First-principles data

Formula & Symmetry & System & Method & Remark & Largest orbital moment magnitude on any atom [Bohr magnetons] \\
\hline
RbUAuSe$_{3}$ & Cmcm, #63 & (110) face, 7.9 Å thin film & r²SCAN+SOC & doubtful: differences from other cells or methods may come from unequal k-meshes, smearings or other settings & 1.118 \\